Calculated properties

Crystal & Symmetry & System & Method & Result \\
\hline
Cs2 I6 Li1 Sb1 & Fm$\bar{3}$m & - & DFT-PBEsol & lattice constant a 11.79 Å; density 4.688 g/cm³; mean distance to the nearest neighbour 3.169 Å; shortest distance from Li to its first shell of neighbours 2.911 Å; longest distance from Li to its first shell of neighbours 2.911 Å \\
Br1 Nb1 Sb1 & P3m1 & -0.5% (0001) biaxial strain & PBE+D3(BJ) & lattice constant a 3.227 Å; lattice constant c 7.610 Å; density 7.127 g/cm³; mean distance to the nearest neighbour 2.741 Å; shortest distance from Sb to its first shell of neighbours 2.966 Å; longest distance from Sb to its first shell of neighbours 3.227 Å \\
Li2 Ni3 O8 Sb1 & R$\bar{3}$m & - & DFT-PBEsol & lattice constant a 5.781 Å; lattice constant c 14.62 Å; density 5.178 g/cm³; mean distance to the nearest neighbour 1.925 Å; shortest distance from Sb to its first shell of neighbours 2.002 Å; longest distance from Sb to its first shell of neighbours 2.002 Å \\
FeNi$_{2}$ZnAl$_{2}$ intermetallic & Pm & uniaxially strained by +2% along [001] & DFT-PBE & lattice constant a 6.403 Å; lattice constant b 2.891 Å; lattice constant c 8.257 Å; density 6.686 g/cm³; mean distance to the nearest neighbour 2.475 Å; shortest distance from Al to its first shell of neighbours 2.435 Å \\
ordered Mg$_{0.25}$Cd$_{0.25}$Zn$_{0.5}$S & P3m1 & uniaxially strained by -1.5% along [11$\bar{2}$0] & DFT-PBE & lattice constant a 3.974 Å; lattice constant c 13.10 Å; density 3.707 g/cm³; mean distance to the nearest neighbour 2.392 Å; shortest distance from Zn to its first shell of neighbours 2.344 Å; longest distance from Zn to its first shell of neighbours 2.409 Å \\
NdMnSn & P63mc & - & DFT-PBE & lattice constant a 9.489 Å; lattice constant c 7.501 Å \\
ordered W$_{0.2}$Mo$_{0.8}$S$_{2}$ & Cm & - & PBE+D3(BJ) & lattice constant a 15.06 Å; lattice constant b 3.153 Å; lattice constant c 10.90 Å; density 5.713 g/cm³; mean distance to the nearest neighbour 2.399 Å; β of the conventional cell 93.83 ° \\
KNi$_{4}$In$_{2}$ intermetallic & I4/mcm & - & DFT-PBE & lattice constant a 8.111 Å; lattice constant c 7.705 Å \\